Computed values

rev-vdW-DF2//r²SCAN+rVV10 gives pivalic acid adsorbed on amorphous Si3N4 surface with 4.3 NH2 nm⁻² and 4.3 NH nm⁻² (1.16 nm² cell) (remark: not checked against measurements; one patch of a glass that a learned potential made; the slab has a lower form) an energy of molecular adsorption, with negative values meaning bound of -0.99 eV.
optB88-vdW//r²SCAN+rVV10 gives benzoic acid adsorbed on pristine Cu(111) (0.88 nm² cell) (remark: not checked against measurements) an energy of molecular adsorption, with negative values meaning bound of -0.82 eV.
optB88-vdW//r²SCAN+rVV10 gives Mo(C6H6)2 adsorbed on a full inhibitor layer of (dimethylamino)trimethylsilane (bound by SiMe3(NMe2) → SiC5H14N* + ½ H2; 2.0 per nm²) on bare W(110) (1.48 nm² cell) (remark: not checked against measurements; a structure isn't fully relaxed; it binds more strongly between the inhibitors; the adsorbed precursor has a lower state, perhaps behind a barrier) an energy of molecular adsorption, with negative values meaning bound of -0.67 eV.
optB88-vdW//r²SCAN+rVV10 gives tricarbonyl(trimethylenemethane)ruthenium adsorbed on a full inhibitor layer of 2,2,6,6-tetramethyl-3,5-heptanedione (enol) (bound by Hthd + OH* → C11H19O2* + H2O; 1.4 per nm²), less one molecule per cell, on amorphous SiO2 surface bearing 4.1 OH groups per nm² (1.45 nm² cell) (remark: not checked against measurements; one patch of a glass that a learned potential made; the slab has a lower form) an energy of molecular adsorption, with negative values meaning bound of -1.03 eV.
RPBE//r²SCAN+rVV10 predicts that tetraisopropoxohafnium adsorbed on bare Mo(110) (1.54 nm² cell) (remark: not checked against measurements) has an energy of molecular adsorption, with negative values meaning bound of 0.21 eV.
optB88-vdW//r²SCAN+rVV10 predicts that HfCl4 adsorbed on a full inhibitor layer of thiophene (bound by thiophene → C4H4S*; 2.5 per nm²) on pristine Ru(0001) (1.57 nm² cell) (remark: not checked against measurements) has an energy of molecular adsorption, with negative values meaning bound of -0.96 eV.
RPBE//r²SCAN+rVV10 predicts that tricarbonyl(cycloheptatriene)molybdenum adsorbed on TiN(100) (clean surface) (1.16 nm² cell) (remark: not checked against measurements; the adsorbed molecule has a nearly broken bond) has an energy of molecular adsorption, with negative values meaning bound of 0.48 eV.
ωB97M-V//r²SCAN+rVV10 gives tricarbonyl(trimethylenemethane)ruthenium adsorbed on AlN(0001) fully covered by NH2 and NH3 in a 3:1 ratio, one per top Al site (1.00 nm² cell) (remark: not checked against measurements; the polar slab has an unscreened field) an energy of molecular adsorption, with negative values meaning bound of -0.55 eV.
rev-vdW-DF2//r²SCAN+rVV10 predicts that HfCl4 adsorbed on a full inhibitor layer of butanethiol (bound by BuSH + OH* → C4H9S* + H2O; 3.0 per nm²), less one molecule per cell, on hydroxylated monoclinic ZrO2 (-111) surface with a bridging OH density of 4.5 nm⁻² (1.33 nm² cell) (remark: not checked against measurements) has an energy of molecular adsorption, with negative values meaning bound of -2.36 eV.
rev-vdW-DF2//r²SCAN+rVV10 predicts that tetrakis(dimethylamido)hafnium adsorbed on a full inhibitor layer of ethanol (bound by EtOH + OH* → C2H5O* + H2O; 3.4 per nm²) on amorphous MoO3 with 4.1 OH/nm² (model of the native oxide on Mo) (1.46 nm² cell) (remark: not checked against measurements; includes a rearrangement of the surface; one patch of a glass that a learned potential made) has an energy of molecular adsorption, with negative values meaning bound of -1.32 eV.
r²SCAN+rVV10 gives butylphosphonic acid adsorbed on bare C54-TiSi2(001) slab (1.57 nm² cell) (remark: not checked against measurements; the slab has a lower form) an energy of molecular adsorption, with negative values meaning bound of -2.43 eV.
r²SCAN+rVV10 gives MoCl5 adsorbed on a full inhibitor layer of butylphosphonic acid (bound by BuPO3H2 + H* → PC4H10O3* + H2; 5.1 per nm²) on Si(100)-(2×1), with one H on each dimer atom (1.18 nm² cell) (remark: not checked against measurements) an energy of molecular adsorption, with negative values meaning bound of -0.64 eV.
rev-vdW-DF2//r²SCAN+rVV10 gives (dimethylamino)dimethyl(octyl)silane adsorbed on amorphous Al2O3 surface bearing 7.2 OH groups per nm² (2.22 nm² cell) (remark: not checked against measurements; crowded by its periodic images; one patch of a glass that a learned potential made; the slab has a lower form) an energy of molecular adsorption, with negative values meaning bound of -1.51 eV.
rev-vdW-DF2//r²SCAN+rVV10 predicts that bis(ethylcyclopentadienyl)ruthenium adsorbed on a full inhibitor layer of butylphosphonic acid (bound by BuPO3H2 + OH* → PC4H10O3* + H2O; 3.4 per nm²) on amorphous TiO2 surface bearing 4.1 OH groups per nm² (1.46 nm² cell) (remark: not checked against measurements; one patch of a glass that a learned potential made) has an energy of molecular adsorption, with negative values meaning bound of -0.81 eV.
rev-vdW-DF2//r²SCAN+rVV10 predicts that isopropoxodimethylaluminium adsorbed on bare Co(0001) (0.84 nm² cell) (remark: this method missed its lab check on desorption) has an energy of molecular adsorption, with negative values meaning bound of -1.55 eV.